{"compound": "Li2YBiTe4", "space_group": "P2/m", "system": "neutral Li-on-Te antisite (next to 2 Bi, 3 Li and 1 Y), 32-atom cell, from the pure elements", "method": "PBEsol", "remark": "doubtful", "formation enthalpy [eV]": 1.46}
{"compound": "MgSc2O", "space_group": "No. 160", "system": "(11-20) slab, 6.4 Å thick film", "method": "HSE06", "theoretical VBM–CBM gap [eV]": 0.00}
{"compound": "TiNbMoCo", "space_group": "No. 44", "system": "(100) slab, 9.6 Å thick film", "method": "HSE06", "theoretical VBM–CBM gap [eV]": 0.00}
{"compound": "TiAl2", "space_group": "No. 141", "system": "substitutional tin on the titanium site (SnTi), sublattice concentration 1/8", "method": "r2SCAN", "substitutional energy [eV]": 2.97}
{"compound": "CdSnO3", "space_group": "No. 167", "method": "DD-r2SCANH", "median photon energy of the optical transitions [eV]": 10.72}
{"compound": "Fe2Co3Ni2", "space_group": "R3m", "system": "(11-20) surface, 6.2 Å film", "method": "PBEsol", "surface energy γ [J/m²]": 2.77}
{"compound": "InGa6P7", "space_group": "No. 160", "system": "substitutional lead on the gallium site (PbGa) (site 1 of 6), sublattice concentration 1/18", "method": "r2SCAN+rVV10", "remark": "doubtful", "total spin magnetic moment of the cell [μ_B]": 0.333, "max. atomic spin moment m_s [μ_B]": 0.044}
{"compound": "ordered SnS1.5Se0.5", "space_group": "No. 5", "method": "HSE06", "theoretical width of the largest electronic gap close to E_F [eV]": 2.745, "theoretical energy of the lowest unoccupied state relative to the highest occupied state [eV]": 2.745}
{"compound": "CaMnRuSi2", "space_group": "No. 119", "system": "(100) slab, 6.0 Å thick film", "method": "HISS", "electron work function [eV]": 4.03}
{"compound": "Hf3Ru4Fe", "space_group": "No. 123", "system": "neutral ruthenium antisite on the hafnium site (RuHf) (8-fold site), supercell size: 32 atoms", "method": "r2SCAN", "average outward movement of the atoms coordinating the defect site [Å]": -0.008, "max. displacement of host atoms [Å]": 0.090}
{"compound": "Ca3MgIn4", "space_group": "No. 123", "system": "(110) slab, 13.1 Å thick film", "method": "HSEsol", "remark": "doubtful: it includes the strain energy of another functional's geometry", "surface energy γ [J/m²]": 0.66}
{"compound": "Y8GeP3Te4", "space_group": "No. 166", "system": "neutral yttrium vacancy defect (VY) (next to 1 Ge, 2 P and 3 Te), relative to the pure elements, supercell of 32 atoms", "method": "LDA", "remark": "doubtful: it includes the strain energy of another functional's geometry", "formation enthalpy [eV]": 3.90}
{"compound": "Pd6Zn2B", "space_group": "Fm-3m", "method": "r2SCAN+D3(BJ)-ATM", "theoretical VBM–CBM gap [eV]": 0.00}
{"compound": "Sc3BC3", "system": "(110) film, about 12 Å thick (on the ordered crystal's own axes)", "method": "HSEsol+SOC", "electron work function [eV]": 3.90}
{"compound": "Mg2ZnN2", "space_group": "No. 139", "system": "(100) slab, 9.4 Å thick film", "method": "LAK", "remark": "doubtful: it includes the strain energy of another functional's geometry", "surface energy γ [J/m²]": 1.64}
{"compound": "MgLa2Ir3Ge4", "space_group": "No. 115", "system": "substitutional cadmium on the magnesium site (CdMg), sublattice concentration 1/4", "method": "PET-OMat-S (machine-learned potential)", "substitutional energy [eV]": 0.63}